According to r2SCAN meta-GGA, Au14ZnIn (P4/mmm) has an average volume per atom of 18 Å^3/atom. According to r2SCAN meta-GGA, Rh<sub>3</sub>BaSi<sub>2</sub> (Imma) has a C<sub>abs</sub>/V of a small sphere in water (400–700 nm) of 18 μm²/μm³ and a C<sub>abs</sub>/V of a small sphere in water (700–1350 nm) of 6.2 μm²/μm³. At the r2SCAN meta-GGA level, ScNiZn4 (Pmma) shows an optical dielectric constant (real part, 633 nm) of -4.8 and an imaginary permittivity ε″ at 633 nm of 17. At the r2SCAN meta-GGA level, La2MgAg (P4/mmm) shows a compression modulus of 42 GPa.